Calculated properties

Within rSCAN, Sn4Pt (Ccce) is found to have an average DOS within approximately ±0.2 eV of the Fermi level of 0.311 states/eV per atom.

Within PBE, Cd2Ni3Co3N2 (Pmmm) ([100] axis strained by +4.5%, remaining dimensions unchanged) is found to have an average DOS within approximately ±0.2 eV of the Fermi level of 0.873 states/eV per atom, a spin polarization P close to the Fermi level of -56.13 % and a largest on-site spin moment of 1.175 Bohr magnetons.

BiGaPt2 (Pmmn) (-2% biaxial strain parallel to (001)) was studied in rev-vdW-DF2, where its average DOS within approximately ±0.2 eV of the Fermi level equals 0.415 states/eV per atom, its elastic strain energy equals 6.731 meV/atom and its average in-plane normal stress (+ tensile, − compressive) equals -2.987 GPa.

ordered Zr0.5Ti0.5PdSi2 (Pm) (-2% biaxial strain parallel to (100)) was studied in PBEsol, where its average DOS within approximately ±0.2 eV of the Fermi level equals 0.316 states/eV per atom, its elastic strain energy equals 7.271 meV/atom and its average in-plane normal stress (+ tensile, − compressive) equals -3.678 GPa.

Within rev-vdW-DF2, Si5C3Ge2 (Cm) is found to have an average DOS within approximately ±0.2 eV of the Fermi level of 0.175 states/eV per atom.

SnSiNSb (P3m1) (at 4 GPa) was studied in r2SCAN, where its average DOS within approximately ±0.2 eV of the Fermi level equals 0.149 states/eV per atom.

Within LDA, SnCdSeTe (Pm) is found to have an average DOS within approximately ±0.2 eV of the Fermi level of 0.140 states/eV per atom.

NbCoSe4 (P-6m2) (-1% biaxial strain parallel to (0001)) was studied in rev-vdW-DF2, where its average DOS within approximately ±0.2 eV of the Fermi level equals 0.735 states/eV per atom, its elastic strain energy equals 2.243 meV/atom and its average in-plane normal stress (+ tensile, − compressive) equals -1.856 GPa.